DFT results

SnZrGe₂O₇ (C2, No. 5), neutral missing oxygen atom (v_O) (site 3 of 4), vs. pure elements, 33 atoms/cell by HSE06 hybrid DFT -> defect formation energy 3.78 eV
HfZrCuSi₄(001) slab (Cmcm, No. 63), film thickness 5.5 Å by r2SCAN meta-GGA -> E_surf 1.93 J/m²